formula, symmetry, case, method, remark, result
Al3Ni2, P-3m1, "pair made of the W interstitial and a missing Ni atom, in a hole beside the vacant site", r2SCAN meta-GGA, -, Ω_rel (supercell size: 180 sites) 9.5 Å3; shortest defect–Al distance 2.54 Å; distance from the W defect atom to the center of the vacant site 2.90 Å; Bader charge of the W defect atom -3.26 e
aqueous-phase scission of the germanium–silicon bond in GeH2(SiH3)-SiH3 (a molecular model for SiGe) by the F⁻ ion, -, "2 additional explicit H₂O, etchant at 1 mol L⁻¹, alternative pathway (direct, no adduct) rather than the lowest found", ωB97M-V/SMD//B3LYP-D4, this method missed its lab check; ωB97M-V's barriers for Ge and SiGe are far above those from measured etch rates, ΔG‡ at 25 °C (maximum rise in G from the reactants or any prior minimum) 154.7 kJ/mol
lone Ti atom adsorbed on Cu(100) with both in-plane lattice constants expanded by 3%, -, -, transition-state theory on PBEsol with r²SCAN+rVV10's prefactor, "not checked against measurements; the prefactor is assumed, and may be tenfold off", "k_ex per path, adatom ↔ surface atom (T = 25 °C) 690000 s⁻¹; k_ex per path, adatom ↔ surface atom (T = 100 °C) 1.5e+07 s⁻¹; k_ex per path, adatom ↔ surface atom (T = 250 °C) 5.2e+08 s⁻¹; k_ex per path, adatom ↔ surface atom (T = 400 °C) 3.7e+09 s⁻¹"
interstitial O near the interface of amorphous HfO2 on amorphous Al2O3, -, "3.1 Å into the amorphous HfO2 from interface 1, bonded to 2 Hf + 1 O at charge +2, bonded to 3 Hf at charge -2", r2SCAN meta-GGA, one site in one model; shallow levels aren't counted; includes a wider rearrangement of the stack; the defect moves or rebonds away from this site, equilibrium trap charge state with E_F at E_v of a-HfO2 0.00 e; stable charge state with the Fermi level at the conduction band minimum of a-HfO2 -2 e
hydrogen-terminated Ge(111) surface, -, "reaction GeCl2(g) + H* → GeHCl2* (insertion in a surface bond) at a surface Ge atom, 1.25 nm² slab cell", HSE06-D3(BJ)//r²SCAN+rVV10 with a CCSD(T) cluster correction, not checked against measurements, "energy barrier measured from the adsorbed state 1.09 eV; relative energy of the transition state (zero = separated reactants) 0.60 eV; activation energy for the back reaction 1.81 eV; E_a,overall (largest energy increase from any state to a later one) 1.09 eV"
gas-phase reaction Lu(OMe)3 → LuH(OMe)2 + HCHO, -, -, transition-state theory on ωB97M-V//PBE0-D3(BJ), not checked against measurements; the saddle lies below the separated products, log10(k∞/s⁻¹) at 200 °C -8.9; log10(k∞/s⁻¹) at 300 °C -4.0; log10(k∞/s⁻¹) at 400 °C -0.6
atomic O adsorbed on Rh(211) precovered with 1.7 (MeCp) per nm², -, 1.78 nm² cell, optB88-vdW//rev-vdW-DF2, the same calculation in rev-vdW-DF2 missed its lab check on clean surfaces; the layer has a lower arrangement that the search missed, E_form using H2O gas and H2 gas as references 0.01 eV
"GaMe3 adsorbed on fluorinated hexagonal La2O3(0001), with 15.0 F per nm²", -, "molecular adsorption, coverage 0.83 nm⁻²", HSE06-D3//r²SCAN+rVV10, "not checked against measurements; one of several forms of this termination; the surface is metastable, as it has a lower form", adsorption energy E_ads (negative = exothermic) -1.07 eV